Computed values

formula  symmetry  system  theory  surface energy [J m-2]
HfTi$_2$  P6/mmm, no. 191  (10$\bar{1}$2) slab  r²SCAN  2.12